Calculated properties

According to r2SCAN meta-GGA, Al diffusion along the Σ9 (221)[1-10] symmetric tilt grain boundary in fcc Rh (remark: this method missed its lab check) has an activation enthalpy of diffusion in the [1$\bar{1}$0] direction, including any defect formation enthalpy of 1.69 eV, an activation enthalpy of diffusion in the [11$\bar{4}$] direction, including any defect formation enthalpy of 2.27 eV, an activation energy in the easiest direction minus the bulk value of -1.78 eV and an effective boundary activation energy with segregation, Q$_{gb}$ + E$_{seg}$, minus the bulk activation energy (lowest-Q direction) of -1.87 eV.